Simulation summary

PBEsol on HSE06 geometries run on hexagonal GaN, vacancy–indium complex (V_N–In_Ga), charge +2, spin 1/2, about Cs symmetry, nucleus: Ga with 4 N at 1.92 to 1.99 Å, 6.33 Å from the atom with the most spin, mean of 2 alike (remark: rough, as it's sensitive to the k-mesh; the isotropic part lacks core polarization) finished: isotropic hyperfine parameter a(⁶⁹Ga) = 21.1 MHz, anisotropic part (A∥ − a_iso)/2 of the ⁶⁹Ga hyperfine interaction = 1.07 MHz